Within EAM (force field), PtPd2 (Cmcm) (-4.5% uniaxial strain along [001]) is found to have a volume of 14.6 Å3/atom. Within PBEsol, Ru3V2Zn (No. 123) is found to have a volume of 13.1 Å3/atom.